Crystal & System & Functional & Remark & Gibbs energy of the reactant complex relative to the separated reactants (25 °C) [kJ/mol] & Gibbs energy of the first intermediate relative to the separated reactants (adduct, 25 °C) [kJ/mol] & Gibbs energy of the second intermediate relative to the separated reactants (adduct, 25 °C) [kJ/mol] & Gibbs energy of the product complex relative to the separated reactants (25 °C) [kJ/mol] \\
\hline
the aqueous cleavage of the Ge-O bond of Ge(SiH3)3-OH (a cluster model of SiGe) by F⁻ & 3 further explicit waters, etchant at 1 mol/L, associative path & PBE0-D3(BJ)/SMD//B3LYP-D4 & this method missed its lab check & 24.0 & 42.8 & 76.0 & 83.5 \\